tetragonal SrLi$_{2}$B$_{14}$ (P4/mbm) / r²SCAN / B$_{0}$ 154 GPa
triclinic Ca$_{15}$GeSi$_{16}$N$_{32}$ (P1) / r²SCAN+rVV10 / B$_{0}$ 140 GPa